Computed values

Crystal; System; Functional; Remark; Result
a Si dangling bond (backed by three N) with Sb in place of the Si near the interface of SiO2 on Si3N4; 6.8 Å into the amorphous Si3N4 from interface 1; HISS; "one site in one model; the glass itself may hold the carrier; the same calculation in HSE06 missed its lab check"; transition level above valence band of amorphous Si3N4 (+1/0) 0.50 eV
(2×1) Si(001) with H termination everywhere else; "band of the wag of SiH2 bonded to two Si (mixed with the twist of SiH2 bonded to two Si; one mode per cell) at the reacting site after the step Si2H6(g) → Si2H5* + H* (at the two atoms of one dimer (bare Si and bare Si)), 2.4 nm² surface cell"; r2SCAN+rVV10; "not checked against measurements; this method's intensities are noisy on Si and Ge, and weak ones by twofold or more; the product may have lower forms"; infrared intensity (per cell, field normal to the surface) 38 km/mol
α-silicon nitride; Al(Si), 6c site, 4 N neighbors, mean distance 1.73 Å, chemical potentials giving the lowest formation energy: Δμ(Al) = -2.23 eV, Δμ(Si) = -1.6 eV (elemental references); r2SCAN with HSE06 band edges; "the defect may not keep this charge in a larger cell; not checked against measurements"; formation energy with Fermi level at valence band top (charge +1) 2.53 eV
hydroxylated α-cristobalite SiO₂(101) (4.9 OH/nm², single silanols); etch step (*O)3SiF + MeOH(g) → (*O)2SiF(OCH3) + *OH (MeOH breaking the Si-O back bond), cell area 1.63 nm²; r2SCAN+rVV10; -; "Si-O distance at the transition state (a bond that the reaction forms) 1.76 Å; O-H distance at the transition state (a bond that the reaction forms) 1.23 Å; O-H distance at the transition state (a bond that the reaction breaks) 1.18 Å; Si-O distance at the transition state (a bond that the reaction breaks) 1.88 Å; lower bound on the transition state's imaginary frequency 899 cm-1"
Σ13 (31-40)[0001] symmetric tilt grain boundary in hcp Re; -; DFT (r2SCAN); not checked against measurements; "work of separation to the crystal's plain, relaxed faces 5.11 J/m²; work of cleaving the perfect crystal on the boundary's planes 6.64 J/m²"
the reaction CH3CH2OH* → CH3CHOH* + H* on Ru(0001) precovered with 1.9 (EtCp) per nm²; 1.59 nm² cell; RPBE//rev-vdW-DF2; -; "reverse activation barrier from the separately adsorbed products 1.44 eV; energy of the transition state relative to the gas-phase reactant 1.77 eV"
180° (100) wall between ferroelectric domains of Pca21 orthorhombic Hf₀.₅Zr₀.₅O₂; with the tetragonal pattern reversed and the polar layers in register, cations ordered in planes that alternate along a; r2SCAN+rVV10; not checked against measurements; "wall energy 242.5 mJ/m²; barrier for the whole wall to move one step (with oxygen crossing the cation plane) 51.9 mJ/m²; change in polarization across the wall (with oxygen crossing the cation plane) 134.2 μC/cm²; expansion across the wall -5 pm"
NCO⁻ formation from gaseous Ge(NCO)₄ by electron-induced ion-pair dissociation, leaving Ge(NCO)₃⁺; -; r2SCAN-D4//ωB97X-D3(BJ); not checked against measurements; thermochemical threshold energy at 0 K 8.73 eV